We ran r²SCAN + SOC on holes in Li3BO3 [P21/c] and found that its Seebeck coefficient at 900 K (doping 1e+18 per cm³) is 815 μV/K, its Seebeck coefficient at 900 K (doping 1e+19 per cm³) is 617 μV/K, its Seebeck coefficient at 900 K (doping 1e+20 per cm³) is 418 μV/K and its Seebeck coefficient at 900 K (doping 1e+21 per cm³) is 221 μV/K.
We ran r²SCAN + SOC on electrons in Sr2SnF8 [C2/m] and found that its Seebeck coefficient at 900 K (doping 1e+18 per cm³) is -603 μV/K, its Seebeck coefficient at 900 K (doping 1e+19 per cm³) is -406 μV/K, its Seebeck coefficient at 900 K (doping 1e+20 per cm³) is -215 μV/K and its Seebeck coefficient at 900 K (doping 1e+21 per cm³) is -68 μV/K.
We ran HSE06 + SOC on hole carriers in BiMg₂AlO₆ [R3] and found that its Seebeck coefficient at 900 K (doping 1e+18 per cm³) is 881 μV/K, its Seebeck coefficient at 900 K (doping 1e+19 per cm³) is 683 μV/K, its Seebeck coefficient at 900 K (doping 1e+20 per cm³) is 484 μV/K and its Seebeck coefficient at 900 K (doping 1e+21 per cm³) is 287 μV/K.
When holes in ZnIn2Te4 [I-4] is calculated with HSE06 + SOC, the Seebeck coefficient at 900 K (doping 1e+18 per cm³) is 623 μV/K, the Seebeck coefficient at 900 K (doping 1e+19 per cm³) is 425 μV/K, the Seebeck coefficient at 900 K (doping 1e+20 per cm³) is 237 μV/K and the Seebeck coefficient at 900 K (doping 1e+21 per cm³) is 91 μV/K.
We ran HSE06 + SOC on CB electrons in MgP₂ [Cmce] and found that its Seebeck coefficient at 900 K (doping 1e+18 per cm³) is -490 μV/K, its Seebeck coefficient at 900 K (doping 1e+19 per cm³) is -303 μV/K and its Seebeck coefficient at 900 K (doping 1e+20 per cm³) is -173 μV/K.
We ran HSE06 + SOC on CB electrons in CaTe₃O₈ [C2/c] and found that its Seebeck coefficient at 900 K (doping 1e+18 per cm³) is -686 μV/K, its Seebeck coefficient at 900 K (doping 1e+19 per cm³) is -488 μV/K, its Seebeck coefficient at 900 K (doping 1e+20 per cm³) is -300 μV/K and its Seebeck coefficient at 900 K (doping 1e+21 per cm³) is -133 μV/K.
We ran HSE06 + SOC on CB electrons in K₂TiS₃ [C2/c] and found that its Seebeck coefficient at 900 K (doping 1e+18 per cm³) is -712 μV/K, its Seebeck coefficient at 900 K (doping 1e+19 per cm³) is -514 μV/K, its Seebeck coefficient at 900 K (doping 1e+20 per cm³) is -315 μV/K and its Seebeck coefficient at 900 K (doping 1e+21 per cm³) is -108 μV/K.
When CB electrons in LiAsF₆ (lithium hexafluoroarsenate) [R3̄] is calculated with HSE06 + SOC, the Seebeck coefficient at 900 K (doping 1e+18 per cm³) is -653 μV/K, the Seebeck coefficient at 900 K (doping 1e+19 per cm³) is -455 μV/K, the Seebeck coefficient at 900 K (doping 1e+20 per cm³) is -261 μV/K and the Seebeck coefficient at 900 K (doping 1e+21 per cm³) is -99 μV/K.
We ran HSE06 + SOC on electrons in ZnAl2B28 [P1] and found that its Seebeck coefficient at 900 K (doping 1e+18 per cm³) is -654 μV/K, its Seebeck coefficient at 900 K (doping 1e+19 per cm³) is -470 μV/K, its Seebeck coefficient at 900 K (doping 1e+20 per cm³) is -274 μV/K and its Seebeck coefficient at 900 K (doping 1e+21 per cm³) is -82 μV/K.
We ran r²SCAN + SOC on CB electrons in Ca₂PtO₄ [Pbam] and found that its Seebeck coefficient at 900 K (doping 1e+18 per cm³) is -772 μV/K, its Seebeck coefficient at 900 K (doping 1e+19 per cm³) is -583 μV/K, its Seebeck coefficient at 900 K (doping 1e+20 per cm³) is -385 μV/K and its Seebeck coefficient at 900 K (doping 1e+21 per cm³) is -191 μV/K.
We ran HSE06 + SOC on hole carriers in LiH₂PO₂ (lithium hypophosphite) [C2/m] and found that its Seebeck coefficient at 900 K (doping 1e+18 per cm³) is 825 μV/K, its Seebeck coefficient at 900 K (doping 1e+19 per cm³) is 626 μV/K, its Seebeck coefficient at 900 K (doping 1e+20 per cm³) is 428 μV/K and its Seebeck coefficient at 900 K (doping 1e+21 per cm³) is 230 μV/K.
When electrons in GeF3 [Fm-3m] is calculated with HSE06 + SOC, the Seebeck coefficient at 900 K (doping 1e+18 per cm³) is -671 μV/K, the Seebeck coefficient at 900 K (doping 1e+19 per cm³) is -473 μV/K, the Seebeck coefficient at 900 K (doping 1e+20 per cm³) is -278 μV/K and the Seebeck coefficient at 900 K (doping 1e+21 per cm³) is -109 μV/K.
When CB electrons in normal spinel magnesium orthostannate [Fd3̄m] is calculated with HSE06 + SOC, the Seebeck coefficient at 900 K (doping 1e+18 per cm³) is -492 μV/K, the Seebeck coefficient at 900 K (doping 1e+19 per cm³) is -297 μV/K and the Seebeck coefficient at 900 K (doping 1e+20 per cm³) is -125 μV/K.
We ran HSE06 + SOC on hole carriers in BiAsTe₃ [P2₁/m] and found that its Seebeck coefficient at 900 K (doping 1e+18 per cm³) is -77 μV/K, its Seebeck coefficient at 900 K (doping 1e+19 per cm³) is -12 μV/K, its Seebeck coefficient at 900 K (doping 1e+20 per cm³) is 260 μV/K and its Seebeck coefficient at 900 K (doping 1e+21 per cm³) is 136 μV/K.
We ran HSE06 + SOC on CB electrons in BaGa₂Se₄ [Cccm] and found that its Seebeck coefficient at 900 K (doping 1e+18 per cm³) is -522 μV/K, its Seebeck coefficient at 900 K (doping 1e+19 per cm³) is -327 μV/K and its Seebeck coefficient at 900 K (doping 1e+20 per cm³) is -159 μV/K.
We ran r²SCAN + SOC on CB electrons in WO₃ (tungsten(VI) oxide) [P2₁2₁2₁] and found that its Seebeck coefficient at 900 K (doping 1e+18 per cm³) is -704 μV/K, its Seebeck coefficient at 900 K (doping 1e+19 per cm³) is -506 μV/K, its Seebeck coefficient at 900 K (doping 1e+20 per cm³) is -310 μV/K and its Seebeck coefficient at 900 K (doping 1e+21 per cm³) is -134 μV/K.
We ran HSE06 + SOC on CB electrons in Al₂SbAs [I4̄2d] and found that its Seebeck coefficient at 900 K (doping 1e+18 per cm³) is -625 μV/K, its Seebeck coefficient at 900 K (doping 1e+19 per cm³) is -428 μV/K, its Seebeck coefficient at 900 K (doping 1e+20 per cm³) is -238 μV/K and its Seebeck coefficient at 900 K (doping 1e+21 per cm³) is -98 μV/K.
When holes in TlPbI3 [Cmcm] is calculated with r²SCAN + SOC, the Seebeck coefficient at 900 K (doping 1e+18 per cm³) is 712 μV/K, the Seebeck coefficient at 900 K (doping 1e+19 per cm³) is 513 μV/K, the Seebeck coefficient at 900 K (doping 1e+20 per cm³) is 318 μV/K and the Seebeck coefficient at 900 K (doping 1e+21 per cm³) is 135 μV/K.
We ran r²SCAN + SOC on holes in Ca2Al2O5 [Fmmm] and found that its Seebeck coefficient at 900 K (doping 1e+18 per cm³) is 688 μV/K, its Seebeck coefficient at 900 K (doping 1e+19 per cm³) is 490 μV/K, its Seebeck coefficient at 900 K (doping 1e+20 per cm³) is 292 μV/K and its Seebeck coefficient at 900 K (doping 1e+21 per cm³) is 105 μV/K.
When hole carriers in SrPtSi [P2₁3] is calculated with r²SCAN + SOC (remark: The undoped crystal's own electrons and holes change the coefficient by 10 μV/K or more up to 10²¹ per cm³ at 300 K, up to 10²¹ at 600 K and up to 10²¹ at 900 K, and the second set's often at heavier doping and lower temperature too. Those values hang on the overlap, and on giving electrons and holes the same relaxation time. HSE06 gives these bands no gap), the Seebeck coefficient at 900 K (doping 1e+18 per cm³) is 21 μV/K, the Seebeck coefficient at 900 K (doping 1e+19 per cm³) is 21 μV/K, the Seebeck coefficient at 900 K (doping 1e+20 per cm³) is 21 μV/K and the Seebeck coefficient at 900 K (doping 1e+21 per cm³) is 22 μV/K.
We ran HSE06 + SOC on hole carriers in Sr₂BN₂F [Pnma] and found that its Seebeck coefficient at 900 K (doping 1e+18 per cm³) is 678 μV/K, its Seebeck coefficient at 900 K (doping 1e+19 per cm³) is 480 μV/K, its Seebeck coefficient at 900 K (doping 1e+20 per cm³) is 285 μV/K and its Seebeck coefficient at 900 K (doping 1e+21 per cm³) is 111 μV/K.
We ran HSE06 + SOC on electrons in Cu3AsS4 [I-42m] and found that its Seebeck coefficient at 900 K (doping 1e+18 per cm³) is -102 μV/K, its Seebeck coefficient at 900 K (doping 1e+19 per cm³) is -384 μV/K, its Seebeck coefficient at 900 K (doping 1e+20 per cm³) is -233 μV/K and its Seebeck coefficient at 900 K (doping 1e+21 per cm³) is -94 μV/K.
We ran r²SCAN + SOC on hole carriers in KCa(CO₃)F (potassium calcium carbonate fluoride) [P6̄m2] and found that its Seebeck coefficient at 900 K (doping 1e+18 per cm³) is 739 μV/K, its Seebeck coefficient at 900 K (doping 1e+19 per cm³) is 540 μV/K, its Seebeck coefficient at 900 K (doping 1e+20 per cm³) is 342 μV/K and its Seebeck coefficient at 900 K (doping 1e+21 per cm³) is 146 μV/K.
We ran hybrid DFT (HSE06) on hole carriers in Nd₂HgO₄ [C2/m] and found that its Seebeck coefficient at 900 K (doping 1e+18 per cm³) is 828 μV/K, its Seebeck coefficient at 900 K (doping 1e+19 per cm³) is 630 μV/K, its Seebeck coefficient at 900 K (doping 1e+20 per cm³) is 431 μV/K and its Seebeck coefficient at 900 K (doping 1e+21 per cm³) is 234 μV/K.
We ran r²SCAN + SOC on hole carriers in C₂H₅LiS (lithium ethanethiolate) [P2₁/c] and found that its Seebeck coefficient at 900 K (doping 1e+18 per cm³) is 796 μV/K, its Seebeck coefficient at 900 K (doping 1e+19 per cm³) is 597 μV/K, its Seebeck coefficient at 900 K (doping 1e+20 per cm³) is 398 μV/K and its Seebeck coefficient at 900 K (doping 1e+21 per cm³) is 194 μV/K.
When holes in CaCuScSe3 [P21/m] is calculated with r²SCAN + SOC (remark: The undoped crystal's own electrons and holes change the coefficient by 10 μV/K or more up to 10¹⁸ per cm³ at 600 K and up to 10¹⁹ at 900 K, and the second set's often at heavier doping and lower temperature too. Those values, of which some even have their sign reversed, hang on the gap, and on giving electrons and holes the same relaxation time. r2SCAN usually makes a gap too narrow. HSE06 gives these bands a gap of 1.21 eV), the Seebeck coefficient at 900 K (doping 1e+18 per cm³) is -65 μV/K, the Seebeck coefficient at 900 K (doping 1e+19 per cm³) is 222 μV/K, the Seebeck coefficient at 900 K (doping 1e+20 per cm³) is 272 μV/K and the Seebeck coefficient at 900 K (doping 1e+21 per cm³) is 82 μV/K.
When hole carriers in 2H-zinc selenide is calculated with r²SCAN + SOC, the Seebeck coefficient at 900 K (doping 1e+18 per cm³) is 662 μV/K, the Seebeck coefficient at 900 K (doping 1e+19 per cm³) is 465 μV/K, the Seebeck coefficient at 900 K (doping 1e+20 per cm³) is 273 μV/K and the Seebeck coefficient at 900 K (doping 1e+21 per cm³) is 122 μV/K.
When CB electrons in MgZn₂O₃ [Cc] is calculated with HSE06 + SOC, the Seebeck coefficient at 900 K (doping 1e+18 per cm³) is -482 μV/K, the Seebeck coefficient at 900 K (doping 1e+19 per cm³) is -287 μV/K and the Seebeck coefficient at 900 K (doping 1e+20 per cm³) is -118 μV/K.
We ran r²SCAN + SOC on hole carriers in Zn₃Sb₂ (trizinc diantimonide) [C2/m] (remark: The undoped crystal's own electrons and holes change the coefficient by 10 μV/K or more up to 10²⁰ per cm³ at 300 K, up to 10²⁰ at 600 K and up to 10²⁰ at 900 K, and the second set's often at heavier doping and lower temperature too. Those values, of which some even have their sign reversed, hang on the overlap, and on giving electrons and holes the same relaxation time. r2SCAN can close a real gap. HSE06 gives these bands no gap) and found that its Seebeck coefficient at 900 K (doping 1e+18 per cm³) is -41 μV/K, its Seebeck coefficient at 900 K (doping 1e+19 per cm³) is -36 μV/K, its Seebeck coefficient at 900 K (doping 1e+20 per cm³) is 17 μV/K and its Seebeck coefficient at 900 K (doping 1e+21 per cm³) is 71 μV/K.
We ran r²SCAN + SOC on hole carriers in TaPtTe₅ [Cmcm] (remark: The undoped crystal's own electrons and holes change the coefficient by 10 μV/K or more up to 10²¹ per cm³ at 300 K, up to 10²¹ at 600 K and up to 10²¹ at 900 K, and the second set's often at heavier doping and lower temperature too. Those values, of which some even have their sign reversed, hang on the overlap, and on giving electrons and holes the same relaxation time. r2SCAN can close a real gap) and found that its Seebeck coefficient at 900 K (doping 1e+18 per cm³) is 9 μV/K, its Seebeck coefficient at 900 K (doping 1e+19 per cm³) is 9 μV/K, its Seebeck coefficient at 900 K (doping 1e+20 per cm³) is 9 μV/K and its Seebeck coefficient at 900 K (doping 1e+21 per cm³) is 1 μV/K.
When CB electrons in GaF₂ [C2/c] is calculated with r²SCAN + SOC, the Seebeck coefficient at 900 K (doping 1e+18 per cm³) is -566 μV/K, the Seebeck coefficient at 900 K (doping 1e+19 per cm³) is -368 μV/K and the Seebeck coefficient at 900 K (doping 1e+20 per cm³) is -182 μV/K.
We ran r²SCAN + SOC on holes in Mg3[BPO4(OH)3]2·6H2O [P-1] (remark: The holes are so heavy that they may hop rather than move in bands, which the calculation assumes) and found that its Seebeck coefficient at 900 K (doping 1e+18 per cm³) is 839 μV/K, its Seebeck coefficient at 900 K (doping 1e+19 per cm³) is 641 μV/K, its Seebeck coefficient at 900 K (doping 1e+20 per cm³) is 442 μV/K and its Seebeck coefficient at 900 K (doping 1e+21 per cm³) is 244 μV/K.